tetragonal GeO5Sr3 (space group P4/ncc) by r²SCAN => volume 15.4 Å³ per atom
tetragonal AgCd2InS4 (space group I-42m) by r²SCAN+rVV10 and r²SCAN (remark: signs depend on the cell's orientation) => piezoelectric strain coefficient (d14) -16.1 pC/N, piezoelectric strain coefficient (d36) -14.1 pC/N
RuAsTe (space group P21/c), electrons by r²SCAN+SOC (remark: The undoped crystal's own electrons and holes change the coefficient by 10 μV/K or more up to 10¹⁸ per cm³ at 900 K, and the second set's often at heavier doping and lower temperature too. Those values hang on the gap, and on giving electrons and holes the same relaxation time. r2SCAN usually makes a gap too narrow. HSE06 gives these bands a gap of 1.60 eV) => Seebeck coefficient at 300 K (doping 1e+18 per cm³) -538 μV/K, Seebeck coefficient at 300 K (doping 1e+19 per cm³) -346 μV/K, Seebeck coefficient at 300 K (doping 1e+20 per cm³) -183 μV/K, Seebeck coefficient at 300 K (doping 1e+21 per cm³) -63 μV/K
GdVO4 (space group I41/amd) by r²SCAN => rms displacement at 298 K (Gd, c) 0.065 Å, rms displacement at 298 K (Gd, perpendicular to c) 0.073 Å, rms displacement at 298 K (V, c) 0.060 Å, rms displacement at 298 K (V, perpendicular to c) 0.072 Å, rms displacement at 298 K (O, c) 0.087 Å, rms displacement at 298 K (O, perpendicular to c) 0.103 Å
monoclinic AsSbTe3 (space group C2/m) by r²SCAN+SOC (remark: The undoped crystal's own electrons and holes change the coefficient by 10 μV/K or more up to 10¹⁸ per cm³ at 300 K, up to 10¹⁹ at 600 K and up to 10²⁰ at 900 K, and the second set's often at heavier doping and lower temperature too. Those values, of which some even have their sign reversed, hang on the gap, and on giving electrons and holes the same relaxation time. r2SCAN usually makes a gap too narrow. HSE06 gives these bands a gap of 0.35 eV) => undoped conductivity over relaxation time (best conducting, 300 K) 0.14 ×10¹⁸ per Ω m s, undoped conductivity over relaxation time (best conducting, 600 K) 2.1 ×10¹⁸ per Ω m s, undoped conductivity over relaxation time (best conducting, 900 K) 6.5 ×10¹⁸ per Ω m s, undoped conductivity over relaxation time (second, 300 K) 0.079 ×10¹⁸ per Ω m s, undoped conductivity over relaxation time (second, 600 K) 1.1 ×10¹⁸ per Ω m s, undoped conductivity over relaxation time (second, 900 K) 4.3 ×10¹⁸ per Ω m s
triclinic Cs3MnO3 (space group P-1) by r²SCAN+U => volume 23.7 Å³ per atom
monoclinic Cl4ErNa (space group P2/c) by r²SCAN+rVV10 => mean on site force constant (Na) 37 N/m, mean on site force constant (Er) 177 N/m, mean on site force constant (Cl) 68 N/m
CuInSnS4 (space group Imma), at 600 K by r²SCAN => frequency below which heat is carried in 100 nm grains (50%) 47 cm-1, frequency below which heat is carried in 100 nm grains (90%) 134 cm-1
2H-MoSe2, for T = 300 K by r²SCAN+rVV10 => median speed (heat carriers along the best direction) 2.6 km/s, median lifetime (heat carriers along the best direction) 28 ps
trigonal C5V6, for T = 300 K by r²SCAN => frequency below which heat is carried (50%) 130 cm-1, frequency below which heat is carried (90%) 196 cm-1
Ti4C3N (space group R-3m) by r²SCAN => rms displacement at 298 K (Ti, c) 0.050 Å, rms displacement at 298 K (Ti, perpendicular to c) 0.052 Å, rms displacement at 298 K (C, c) 0.056 Å, rms displacement at 298 K (C, perpendicular to c) 0.056 Å, rms displacement at 298 K (N, c) 0.057 Å, rms displacement at 298 K (N, perpendicular to c) 0.059 Å
orthorhombic CCuFKO3 (space group Pmc2_1) by r²SCAN => rms displacement along one axis at 0 K (K) 0.060 Å, rms displacement along one axis at 0 K (Cu) 0.043 Å, rms displacement along one axis at 0 K (C) 0.054 Å, rms displacement along one axis at 0 K (O) 0.064 Å, rms displacement along one axis at 0 K (F) 0.073 Å
claudetite II (As2O3) by r²SCAN and r²SCAN+rVV10 => highest polar longitudinal frequency 838 cm-1
SnV3O9 (space group Cc) by r²SCAN+U and HSE06 => highest polar longitudinal frequency 1021 cm-1
tetragonal Li2O (space group P4_2/mnm), electrons by HSE06+SOC => Seebeck coefficient at 900 K (doping 1e+18 per cm³) -631 μV/K, Seebeck coefficient at 900 K (doping 1e+19 per cm³) -433 μV/K, Seebeck coefficient at 900 K (doping 1e+20 per cm³) -240 μV/K, Seebeck coefficient at 900 K (doping 1e+21 per cm³) -85 μV/K
orthorhombic S3Y2 (space group Pnma), electrons by HSE06+SOC => Seebeck coefficient at 900 K (doping 1e+18 per cm³) -538 μV/K, Seebeck coefficient at 900 K (doping 1e+19 per cm³) -342 μV/K, Seebeck coefficient at 900 K (doping 1e+20 per cm³) -160 μV/K
tetragonal F4K2Zn (space group I4/mmm) by r²SCAN => vibrational free energy (50 K) 37 meV/atom, vibrational free energy (100 K) 34 meV/atom, vibrational free energy (200 K) 18 meV/atom, vibrational free energy (298 K) -9 meV/atom, vibrational free energy (600 K) -132 meV/atom, vibrational free energy (1000 K) -354 meV/atom
monoclinic MgO3Zn2 (space group Cc) by r²SCAN (remark: signs depend on the cell's orientation) => piezoelectric strain coefficient (d31) 3.2 pC/N, piezoelectric strain coefficient (d32) 3.2 pC/N, piezoelectric strain coefficient (d33) -6.3 pC/N, piezoelectric strain coefficient (d35) 0.1 pC/N
hexagonal Br3CsNi (space group P6_3/mmc) by r²SCAN+U+rVV10 => highest phonon frequency 221 cm-1, mean phonon frequency 105 cm-1, Debye temperature of the mean phonon frequency 202 K, widest phonon gap 18 cm-1, zero point energy 19.6 meV/atom, isochoric specific heat at 298 K 0.282 J/(g K)
orthorhombic CrEr3S6 (space group Pnnm), for T = 300 K by r²SCAN => frequency below which heat is carried (50%) 51 cm-1, frequency below which heat is carried (90%) 146 cm-1
2H-S2W (space group P6_3/mmc), electrons by r²SCAN+SOC (remark: The undoped crystal's own electrons and holes change the coefficient by 10 μV/K or more up to 10¹⁸ per cm³ at 900 K, and the second set's often at heavier doping and lower temperature too. Those values hang on the gap, and on giving electrons and holes the same relaxation time. r2SCAN usually makes a gap too narrow. HSE06 gives these bands a gap of 1.51 eV) => Seebeck coefficient at 600 K (doping 1e+18 per cm³) -684 μV/K, Seebeck coefficient at 600 K (doping 1e+19 per cm³) -486 μV/K, Seebeck coefficient at 600 K (doping 1e+20 per cm³) -293 μV/K, Seebeck coefficient at 600 K (doping 1e+21 per cm³) -129 μV/K
monoclinic AsBePSi (space group Cc), electrons by r²SCAN+SOC => Seebeck coefficient at 300 K (doping 1e+18 per cm³) -501 μV/K, Seebeck coefficient at 300 K (doping 1e+19 per cm³) -305 μV/K, Seebeck coefficient at 300 K (doping 1e+20 per cm³) -126 μV/K, Seebeck coefficient at 300 K (doping 1e+21 per cm³) -36 μV/K
CdCl2-type I2Ni (space group R-3m), for T = 300 K by r²SCAN+U+rVV10 => lattice thermal conductivity within one 100 nm grain (a) 5.0 W/(m K), lattice thermal conductivity within one 100 nm grain (b) 5.0 W/(m K), lattice thermal conductivity within one 100 nm grain (c) 0.48 W/(m K)
AlTiN2 (space group P4/mmm) by r²SCAN => superconducting gap 0.34 meV, gap spread 370 %, London penetration depth 40 nm, coherence length 290 nm, Sommerfeld coefficient with phonon enhancement 3.6 mJ/(K² mol of formula units), states of both spins at Fermi level 0.25 per eV per atom